Simulation summary

| formula | system | functional | remark | copper 2p3/2 electron binding energy below the Fermi level after calibration against a single experimental peak [eV] | Cu 2p3/2 core-level shift with respect to the substrate line [eV] |
|---|---|---|---|---|---|
| adsorbate-free Cu (111) facet | surface Cu atom (bonded to 9 Cu, and to Si of the adsorbate; level with the adsorbate-free surface's top heavy atom; Cu-Cu 2.50 to 2.59 Å, Cu-adsorbate Si 2.76 Å) beside reacted SiH3Cl (split into ClH2Si (on Cu) and H (on Cu)), 1.14 nm⁻² coverage | RPBE ΔSCF on r2SCAN+rVV10 geometries | its lab check passed, but had no case like this; other products may be lower | 932.61 | -0.20 |